With SOGGA, we obtain for Rh₂Cd₃AuZn₆ [I4mm] (remark: doubtful: the cell and its end members may not have kept one structure) an energy of mixing from RhAu2Zn3 and RhCd2Zn3 in the P4/mmm structure of -9.381 meV/atom.